We ran MACE-MPA-0 (machine-learned potential) on orthorhombic LaCo$_{2}$Pt$_{2}$Si (Cmmm) and found that its alloy formation enthalpy from the Cmmm parent compounds LaPt$_{4}$Si and LaCo$_{4}$Si is -80.89 meV per atom.